DFT results

With vdW-DF3-opt1, we obtain for Ag₃AuBaMg₆ (space group P6̄m2) (remark: doubtful: it includes the strain energy of another functional's geometry) an energy of mixing from BaMg6Ag4 and BaMg6Au4 in the P-6m2 structure of -14.27 meV/atom.